Simulation summary

Task: estimate the HSE06 ΔSCF on r²SCAN+rVV10 geometries result for a C atom (bonded to O and 2 C) of intact adsorbed hexafluoroacetylacetone (enol) on bare (10$\bar{1}$0) face of GaN (adsorption density 1.01 nm⁻²) (remark: its lab check passed, but had no case like this; at best metastable, as a reacted form is lower; less sure, as electrons probably drifted into a level that the hole pulls down).
Answer: C 1s core-level binding energy (CLBE, from the surface's pre-adsorption vacuum level, aligned to one measured peak) 292.35 eV

Task: estimate the HSE06+D3(BJ)//r²SCAN+rVV10 result for a 6-atom Zn cluster on bare Si(100), with buckled dimers (p(2×2)) (lowest form found, unreacted with the surface) (remark: the same calculation in r2SCAN+rVV10 missed its lab check).
Answer: energy gain per atom on clustering of isolated adatoms (positive if clustering is favourable) 0.30 eV, per-atom atomization energy of the supported cluster, to free atoms and the bare surface 1.61 eV and energy to split into supported clusters of 4 and 2 atoms 0.62 eV

Q: What does HSE06 give for Cd at a substitutional site in diamond (carbon) (spin magnetic moments of 1 and 0 μB in charge states -1 and -2, respectively)?
A: The (-1/-2) double acceptor level above the valence band is 3.48 eV and the (-1/-2) double acceptor level below the conduction band is 1.81 eV.

Task: estimate the RPBE result for a single N adatom on bare CoSi2(111), ending in a Si-Co-Si trilayer (remark: the same calculation in r2SCAN+rVV10 missed its lab check on barriers).
Answer: E$_{a}$ for hopping along the fast-diffusion direction 0.554 eV

Task: estimate the HSE06 result for C on Si's site next to N on C's site in 3C-SiC (F-43m) (3C polytype, charge 0, spin 1/2, about C3v symmetry, nucleus: C with 4 Si at 1.87 to 1.89 Å, 3.55 Å from the atom with the most spin, mean of 3 alike).
Answer: ¹³C isotropic hyperfine parameter a$_{iso}$ 8.97 MHz, ¹³C anisotropic hyperfine parameter b (A∥ = a + 2b) 0.22 MHz, net unpaired spin inside the atomic Voronoi polyhedron 0.001 electrons and s-orbital spin population in the atom's PAW sphere 0.001 electrons

Q: What does ωB97M-V//ωB97X-D3(BJ) give for the gas-phase reaction of (η5-C5H5)Ni(NO) with HCOOH to form Ni(HCOO)(NO) and C5H6 (remark: this method missed its lab check on transition metals' reaction enthalpies; spin-contaminated)?
A: The ΔH of reaction at 298 K is 55.1 kJ/mol, the reaction free energy ΔG at 100 °C and 1 bar is 47.2 kJ/mol, the reaction free energy ΔG at 200 °C and 1 bar is 45.1 kJ/mol, the reaction free energy ΔG at 300 °C and 1 bar is 43.0 kJ/mol and the reaction free energy ΔG at 400 °C and 1 bar is 41.0 kJ/mol.

Q: What does LAK on r²SCAN geometries give for an In atom (bonded to 6 O; 3.58 Å from the defect) at interstitial H (charge +1; as a hydroxyl; nearest metals Ga at 2.3 Å, Ga at 2.6 Å, In at 2.8 Å, Zn at 2.9 Å and In at 3.0 Å) in non-crystalline InGaZnO$_{4}$ formed by cooling at 3 kelvin per picosecond (remark: such values missed their lab check, which had only other elements; a learned potential made the glass; includes a lasting rearrangement of the glass)?
A: The ¹¹⁵In quadrupolar coupling constant C_Q is 128 MHz.

Q: What does ωB97M-V//ωB97X-D3(BJ) give for the protonolysis reaction SiI$_{2}$(CH$_{3}$)$_{2}$(g) + HI(g) → SiI$_{3}$CH$_{3}$(g) + CH$_{4}$(g)?
A: The ΔH of reaction at 298 K is -64.4 kJ/mol, the reaction free energy ΔG at 100 °C and 1 bar is -59.4 kJ/mol, the reaction free energy ΔG at 200 °C and 1 bar is -57.3 kJ/mol, the reaction free energy ΔG at 300 °C and 1 bar is -55.1 kJ/mol and the reaction free energy ΔG at 400 °C and 1 bar is -52.5 kJ/mol.

Q: What does RPBE on r²SCAN geometries give for Ga substituted at the Ta position in non-crystalline Ru$_{37}$Ta$_{37}$N$_{26}$ (unweighted average over sites) (remark: not checked against measurements; a learned potential made the glass; only 2 sites gave a value; sites were chosen for an easy hop of the host's atom)?
A: The binding energy to a neighboring Ta vacancy (positive = attractive) is -0.16 eV, the jump barrier into an adjacent tantalum vacancy is 0.26 eV and the difference in vacancy-mediated diffusion activation energy from Ta self-diffusion, taken as barrier difference less vacancy binding energy is -1.07 eV.

Task: estimate the r²SCAN+rVV10 result for a Nb-for-Al substitution in GaAlSb$_{2}$ (gallium aluminum antimonide) (No. 115) (chemically ordered alloy).
Answer: d$_{min}$(Nb–Sb), q = +1 2.72 Å, off-center displacement of Nb (charge state +1) 0.05 Å, d$_{min}$(Nb–Sb), q = 0 2.74 Å and off-center displacement of Nb (charge state 0) 0.04 Å

Task: estimate the r²SCAN+rVV10 result for the band of the O-H stretch of OH bonded to C and Hf (one mode per cell) at the reacting site after the step O-HfCl3* + glycol → O-HfCl2(OCH2CH2OH)* + HCl (earlier: HfCl4 binds at O-H and loses Cl as HCl) on α-cristobalite SiO$_{2}$(101) with a single-silanol density of 4.9 nm⁻² (cell area 1.6 nm²) (remark: the product may have lower forms).
Answer: average length of the bonds undergoing the stretching vibration 0.964 Å and Cartesian harmonic force constant k coupling the two atoms along their bond 48.6 eV/Å²

Q: What does HSE06 give for a La-for-Hf substitution in o-hafnia (No. 29)?
A: The off-center displacement of La (charge state +1) is 0.19 Å.